PBE+D3(BJ) predicts that the point defect Te$_\text{In}^{×}$ in GaInSeTe (R3m, No. 160) (under +1% of biaxial strain in the (0001) plane (on the ordered crystal's own axes), 28-atom cell) (remark: doubtful) has a cell spin magnetic moment of 0.243 μ_B and a maximum local spin moment of 0.039 μ_B.

DFT-PBE predicts that the point defect H$_\text{i}^{×}$ in Al$_5$BP$_6$ (Cm, No. 8) (36-atom cell) has a cell spin magnetic moment of 1 μ_B and a maximum local spin moment of 0.219 μ_B.

DFT-PBE predicts that the point defect Sb$_\text{Zn}$ (site 1 of 2) in CdS$_2$Zn (P3m1, No. 156) (1 in 8) (remark: doubtful: the moment doesn't fit the electron count, so bands are partly filled on this k-mesh) has a cell spin magnetic moment of 0.787 μ_B and a maximum local spin moment of 0.538 μ_B.

r²SCAN+D3(BJ)-ATM gives the point defect V$_\text{Al}^{×}$ in AlN$_4$Sc$_3$ (R$\bar{3}$m, No. 166) (32-atom cell) (remark: doubtful: the moment doesn't fit the electron count, so bands are partly filled on this k-mesh) a cell spin magnetic moment of 2.375 μ_B and a maximum local spin moment of 0.306 μ_B.

r²SCAN+rVV10 gives Ag substituting for Mn in MnBr2 (C2/m) (1 in 12) (remark: doubtful: the moment doesn't fit the electron count, so bands are partly filled on this k-mesh) a cell spin magnetic moment of 5.235 μ_B and a maximum local spin moment of 4.472 μ_B.

DFT-PBEsol gives the point defect Cl$_\text{Se}$ (site 1 of 2) in tungsten sulfoselenide (P$\bar{6}$m2, No. 187) (25% Cl) (remark: doubtful) a cell spin magnetic moment of 0.011 μ_B and a maximum local spin moment of 0.009 μ_B.

DFT-PBE gives Pb substituting for Sc in AuScO2 (R-3m) (1 in 7) (remark: doubtful) a cell spin magnetic moment of 1 μ_B.

DFT-PBEsol gives the point defect Li$_\text{i}^{×}$ in Al$_3$As$_2$P (P3m1, No. 156) (24-atom cell) (remark: doubtful) a cell spin magnetic moment of 0.314 μ_B and a maximum local spin moment of 0.004 μ_B.

DFT-PBEsol gives F substituting for O (4-fold site) in Mn2V2O7 (C2/m) (1 in 21) a cell spin magnetic moment of 31 μ_B and a maximum local spin moment of 3.722 μ_B.

rSCAN predicts that Hg substituting for Al (site 4 of 6) in GaAl6N7 (R3m) (16.7% Hg) has a cell spin magnetic moment of 1 μ_B and a maximum local spin moment of 0.725 μ_B.

mBJ predicts that the point defect N$_\text{O}$ (next to 3 Mg and 3 Zn) in Mg$_3$O$_4$Zn (R$\bar{3}$m, No. 166) (1 in 16) has a cell spin magnetic moment of 1 μ_B and a maximum local spin moment of 0.531 μ_B.

DFT-PBE predicts that the point defect N$_\text{O}$ in HZO (I4$_1$/a, No. 88) (6.25% N) has a cell spin magnetic moment of 1 μ_B and a maximum local spin moment of 0.511 μ_B.

DFT (LDA) predicts that a neutral Sr vacancy in tetragonal SrTiO3 (I4/mcm) (30-atom cell) (remark: doubtful) has a cell spin magnetic moment of 0.457 μ_B and a maximum local spin moment of 0.039 μ_B.

DFT (LDA) predicts that the point defect V$_\text{Hf}^{×}$ in hafnia (P4$_2$/nmc, No. 137) (24-atom cell) has a cell spin magnetic moment of 4 μ_B and a maximum local spin moment of 0.523 μ_B.

DFT-PBE gives the point defect N$_\text{O}$ (next to 3 Mg and 1 Zn) in MgO$_3$Zn$_2$ (P3m1, No. 156) (8.33% N) a cell spin magnetic moment of 0.999 μ_B and a maximum local spin moment of 0.450 μ_B.

DFT-PBEsol predicts that the point defect Cl$_\text{O}$ (next to 4 Y) in O$_6$ScY$_3$ (P3m1, No. 156) (1 in 18) has a cell spin magnetic moment of 1 μ_B and a maximum local spin moment of 0.051 μ_B.

AM05 predicts that Co substituting for Pt (4-fold site) in LiPt2S3 (R-3m) (25% Co) has a cell spin magnetic moment of 1 μ_B and a maximum local spin moment of 0.940 μ_B.

DFT-PBE gives the point defect V$_\text{O}^{×}$ in Ba$_2$OTe (C2/m, No. 12) (under +0.75% of biaxial strain in the (11-20) plane (on the ordered crystal's own axes), 36-atom cell) (remark: doubtful: the moment doesn't fit the electron count, so bands are partly filled on this k-mesh) a cell spin magnetic moment of 0.751 μ_B and a maximum local spin moment of 0.013 μ_B.

DFT-r2SCAN gives Pb substituting for In in ScCdInO4 (R3m) (1 in 4) (remark: doubtful) a cell spin magnetic moment of 0.125 μ_B and a maximum local spin moment of 0.020 μ_B.

DFT-PBE predicts that a neutral In vacancy in InAlN2 (Pmc21) (32-atom cell) has a cell spin magnetic moment of 3 μ_B and a maximum local spin moment of 0.467 μ_B.

DFT-PBE predicts that a neutral Al vacancy (site 3 of 3) in GaAl3P3As (Pmm2) (32-atom cell) (remark: doubtful: the cell, or its vacuum, may be too small for this result) has a cell spin magnetic moment of 0.993 μ_B and a maximum local spin moment of 0.153 μ_B.

rev-vdW-DF2 predicts that the point defect V$_\text{Se}^{×}$ (next to 3 Cr) in CrMoS$_2$Se$_2$ (P3m1, No. 156) (24-atom cell) (remark: doubtful: the moment doesn't fit the electron count, so bands are partly filled on this k-mesh) has a cell spin magnetic moment of 3.25 μ_B and a maximum local spin moment of 1.477 μ_B.

DFT-PBE predicts that the point defect In$_\text{Hf}$ (site 1 of 2) in GeHf$_2$O$_8$Si (I$\bar{4}$, No. 82) (1 in 4) has a cell spin magnetic moment of 1 μ_B and a maximum local spin moment of 0.060 μ_B.

WC gives the point defect Sb$_\text{S}$ in pyrite-type CdS$_2$ (Pa$\bar{3}$, No. 205) (1 in 16) (remark: doubtful) a cell spin magnetic moment of 0.394 μ_B and a maximum local spin moment of 0.039 μ_B.